First-principles data

Crystal	Space group	Case	Method	Bader charge of In (one atom 3.6 Å from the defect's centre) [e]	Bader charge of O (one atom 3.7 Å from the defect's centre) [e]	Bader charge of O (one atom 3.8 Å from the defect's centre) [e]	Bader charge of O (one atom 3.9 Å from the defect's centre) [e]	Bader charge of In (one atom 4.0 Å from the defect's centre) [e]	Bader charge of In (one atom 4.2 Å from the defect's centre) [e]
bixbyite In2O3	Ia-3	C on O's site next to Ge on In's site, charge +3, on the In site with 6 O at 2.13 to 2.23 Å	r2SCAN	1.94	-1.27	-1.27	-1.27	1.93	1.92